free-standing θ-Al₂O₃(010) slab (C2/m) with 3 cation layers, indexed on a 11.8 × 2.9 × 5.6 Å cell, bare by r2SCAN+rVV10 (remark: not checked against measurements; the film left that phase as it relaxed, and what it became depends on the search) -> excess stress per face along the cell's 5.61 Å edge (positive if tensile) 1.72 N/m, excess stress per face perpendicular to the cell's 5.61 Å edge (positive if tensile) 3.18 N/m, magnitude of the shear excess stress per face along the cell's 5.61 Å edge 0.77 N/m